SrBaGe4P4 (P2/m)
functional: r2SCAN+rVV10
volumetric mass density: 4.701 g cm⁻³
avg. NN distance r_NN: 2.631 Å
unit-cell edge length a: 6.750 Å
cell length b: 3.904 Å
c-axis length: 8.858 Å
cell angle beta (conventional cell): 104.6 deg

FeLiSeS (I212121)
functional: r²SCAN
remark: not the ground state; doubtful
volumetric mass density: 3.734 g cm⁻³
avg. NN distance r_NN: 2.229 Å
unit-cell edge length a: 5.567 Å
cell length b: 5.592 Å
c-axis length: 9.934 Å
average of the 4 shortest interatomic distances from the Fe site: 2.174 Å

SnInZn4Zr6 (I4/mmm)
functional: r²SCAN
volumetric mass density: 7.388 g cm⁻³
avg. NN distance r_NN: 2.920 Å
unit-cell edge length a: 4.381 Å
c-axis length: 24.41 Å
average bond length from In to its 12 closest atoms: 3.159 Å
average bond length from Sn to its 12 closest atoms: 3.159 Å

VTe2 (P-3m1)
functional: rVV10
volumetric mass density: 6.366 g cm⁻³
avg. NN distance r_NN: 2.743 Å
unit-cell edge length a: 3.751 Å
c-axis length: 6.552 Å
average of the 6 shortest interatomic distances from the V site: 2.743 Å
measured: a = 3.689, c = 6.405 Å (CdI2 type)